1. RbNiFeF$_{6}$ (P312): r2SCAN+U electron occupation of the 2p subshell per fluorine atom 5.7, occupied F 2p band center relative to the valence band maximum -2.65 eV
2. La2Au2Zn (C2/m): r²SCAN electron occupation of the 5d subshell per lanthanum atom 2.3, occupied La 5d band center relative to the Fermi level -2.16 eV, electron occupation of the 4f subshell per lanthanum atom 0.2, occupied La 4f band center relative to the Fermi level -1.93 eV, electron occupation of the 5d subshell per gold atom 9.6, occupied Au 5d band center relative to the Fermi level -4.95 eV
3. RbTl$_{2}$InBr$_{4}$ (P2/m): r2SCAN+rVV10 electron occupation of the 4p subshell per rubidium atom 6.0, occupied Rb 4p band center relative to the valence band maximum -10.50 eV, electron occupation of the 6s subshell per thallium atom 2.0, occupied Tl 6s band center relative to the valence band maximum -4.36 eV, electron occupation of the 6p subshell per thallium atom 0.8, electron occupation of the 5s subshell per indium atom 1.9
4. NiPd$_{2}$Zn$_{4}$ (I4/mmm): r²SCAN electron occupation of the 3d subshell per nickel atom 9.1, occupied Ni 3d band center relative to the Fermi level -1.80 eV, electron occupation of the 4d subshell per palladium atom 9.6, occupied Pd 4d band center relative to the Fermi level -3.31 eV, electron occupation of the 3d subshell per zinc atom 10, occupied Zn 3d band center relative to the Fermi level -7.35 eV
5. LiTlTiTe3 (P21/m): r2SCAN+rVV10 electron occupation of the 6s subshell per thallium atom 1.9, occupied Tl 6s band center relative to the valence band maximum -5.28 eV, electron occupation of the 6p subshell per thallium atom 1.1, electron occupation of the 3d subshell per titanium atom 2.7, occupied Ti 3d band center relative to the valence band maximum -2.36 eV, electron occupation of the 5s subshell per tellurium atom 1.8
6. AuIn$_{5}$S$_{8}$ (F$\bar{4}$3m): r²SCAN electron occupation of the 5d subshell per gold atom 9.7, occupied Au 5d band center relative to the valence band maximum -2.75 eV, electron occupation of the 5s subshell per indium atom 0.9, occupied In 5s band center relative to the valence band maximum -6.42 eV, electron occupation of the 5p subshell per indium atom 1.5, electron occupation of the 3p subshell per sulfur atom 4.7
7. SrCa$_{2}$Cu$_{2}$Si$_{2}$ (R$\bar{3}$m): r²SCAN electron occupation of the 3d subshell per copper atom 9.8, occupied Cu 3d band center relative to the Fermi level -3.09 eV, electron occupation of the 3p subshell per silicon atom 4.0, occupied Si 3p band center relative to the Fermi level -2.08 eV
8. Ta4NbW5 (P4/mmm): r²SCAN electron occupation of the 5d subshell per tantalum atom 4.0, occupied Ta 5d band center relative to the Fermi level -2.12 eV, electron occupation of the 4d subshell per niobium atom 4.3, occupied Nb 4d band center relative to the Fermi level -2.08 eV, electron occupation of the 5d subshell per tungsten atom 5.0, occupied W 5d band center relative to the Fermi level -2.00 eV
9. Hf$_{2}$Ti$_{4}$In$_{2}$C (Immm): r²SCAN electron occupation of the 5p subshell per indium atom 2.7, occupied In 5p band center relative to the Fermi level -2.46 eV, electron occupation of the 2p subshell per carbon atom 3.4, occupied C 2p band center relative to the Fermi level -3.81 eV
10. Pd$_{5}$GeSb (P4/mmm): r²SCAN electron occupation of the 5s subshell per antimony atom 1.6, occupied Sb 5s band center relative to the Fermi level -10.13 eV, electron occupation of the 5p subshell per antimony atom 3.2, occupied Sb 5p band center relative to the Fermi level -4.71 eV
11. Sc$_{6}$Co$_{5}$Ni (Cmmm): r²SCAN electron occupation of the 3d subshell per scandium atom 2.0, occupied Sc 3d band center relative to the Fermi level -1.75 eV, electron occupation of the 3d subshell per cobalt atom 7.9, occupied Co 3d band center relative to the Fermi level -1.68 eV, electron occupation of the 3d subshell per nickel atom 8.8, occupied Ni 3d band center relative to the Fermi level -2.16 eV
12. LaFeGa$_{3}$ (Pm$\bar{3}$m): r²SCAN electron occupation of the 4s subshell per gallium atom 1.2, occupied Ga 4s band center relative to the Fermi level -6.34 eV, electron occupation of the 4p subshell per gallium atom 2.0, occupied Ga 4p band center relative to the Fermi level -2.81 eV
13. LaRh$_{2}$Ir (R$\bar{3}$m): r²SCAN electron occupation of the 5d subshell per iridium atom 7.9, occupied Ir 5d band center relative to the Fermi level -2.63 eV
14. V$_{3}$GeC (Cmcm): r²SCAN electron occupation of the 3d subshell per vanadium atom 3.9, occupied V 3d band center relative to the Fermi level -2.39 eV, electron occupation of the 4s subshell per germanium atom 1.4, occupied Ge 4s band center relative to the Fermi level -9.81 eV, electron occupation of the 4p subshell per germanium atom 3.1, occupied Ge 4p band center relative to the Fermi level -3.87 eV
15. Y$_{4}$PtSeS$_{2}$ (P2/m): r²SCAN electron occupation of the 4d subshell per yttrium atom 2.1, occupied Y 4d band center relative to the Fermi level -3.29 eV, electron occupation of the 5d subshell per platinum atom 9.0, occupied Pt 5d band center relative to the Fermi level -3.62 eV, electron occupation of the 4p subshell per selenium atom 4.6, occupied Se 4p band center relative to the Fermi level -4.73 eV
16. LaSe$_{2}$ (P4/nmm): r2SCAN+rVV10 electron occupation of the 5d subshell per lanthanum atom 1.8, electron occupation of the 4f subshell per lanthanum atom 0.2, occupied La 4f band center relative to the Fermi level -2.14 eV, electron occupation of the 4p subshell per selenium atom 4.4, occupied Se 4p band center relative to the Fermi level -2.96 eV